## La₆NO₅(010) in C2/m, 5.4-Å-thick slab
DFT-r2SCAN results
near-Fermi-level density of states (DOS, window half-width ≈ 0.2 eV): 0.801 states/eV per atom

## Ga₄RhSc₅(110) in P4/mmm, 4.7-Å-thick slab
DFT-HSE06 results
remark: doubtful
near-Fermi-level density of states (DOS, window half-width ≈ 0.2 eV): 0.739 states/eV per atom

## RhRuZrHf in F-43m
HISS+SOC results
near-Fermi-level density of states (DOS, window half-width ≈ 0.2 eV): 0.642 states/eV per atom

## Sn₆PdBa₂(10-10) in P-3m1, 5.9-Å-thick slab
DFT-HSE06 results
near-Fermi-level density of states (DOS, window half-width ≈ 0.2 eV): 0.303 states/eV per atom

## CuNi in C2/m
DFT-PBEsol results
near-Fermi-level density of states (DOS, window half-width ≈ 0.2 eV): 1.155 states/eV per atom
average band velocity magnitude at E_F: 2.191 10⁵ m/s
max. atomic spin moment m_s: 0.211 μB

## IrW, (110) slab, thickness ≈ 8 Å, indexed as {100} in the underlying cubic cell, Ni substituted for the outermost Ir
HSE12 results
near-Fermi-level density of states (DOS, window half-width ≈ 0.2 eV): 0.407 states/eV per atom

## Rh5Sn in Cmmm, (010) surface, 17.4 Å film
N12 results
near-Fermi-level density of states (DOS, window half-width ≈ 0.2 eV): 1.302 states/eV per atom

## Mo3Al2C in P4132, (001) surface, 6.8 Å film
DFT-r2SCAN results
near-Fermi-level density of states (DOS, window half-width ≈ 0.2 eV): 0.631 states/eV per atom

## MnSmSi in P4/nmm
PBEsol+SOC results
near-Fermi-level density of states (DOS, window half-width ≈ 0.2 eV): 3.233 states/eV per atom
max. atomic spin moment m_s: 5.419 μB
max. abs. orbital moment on a single atom: 1.831 μB

## CoFe₄(010) in Fmmm, 7.9-Å-thick slab
DFT-HSE06 results
near-Fermi-level density of states (DOS, window half-width ≈ 0.2 eV): 0.409 states/eV per atom
near-E_F spin polarization: -40.50 %
max. atomic spin moment m_s: 3.184 μB

## BiInO₂(10-10) in P6₃/mmc, 5.8-Å-thick slab
DFT-r2SCAN results
remark: doubtful
near-Fermi-level density of states (DOS, window half-width ≈ 0.2 eV): 0.199 states/eV per atom

## AlZn₂Pt₄La(10-10) in R-3m, 3.7-Å-thick slab
DFT-r2SCAN results
near-Fermi-level density of states (DOS, window half-width ≈ 0.2 eV): 0.331 states/eV per atom

## W3Mo2Ge2Si8 in C2/m, (001) surface, 11.4 Å film
r2SCAN+D3(BJ)+SOC results
near-Fermi-level density of states (DOS, window half-width ≈ 0.2 eV): 0.429 states/eV per atom

## Mo₅V(100) in Cmmm, 4.4-Å-thick slab
DFT-PBEsol results
remark: doubtful
near-Fermi-level density of states (DOS, window half-width ≈ 0.2 eV): 1.165 states/eV per atom

## Y₅CN₄ in R-3m
DFT-HSE06 results
near-Fermi-level density of states (DOS, window half-width ≈ 0.2 eV): 0.158 states/eV per atom

## Ti₄HfC₅(100) in C2/m, 8.9-Å-thick slab
HISS results
near-Fermi-level density of states (DOS, window half-width ≈ 0.2 eV): 0.355 states/eV per atom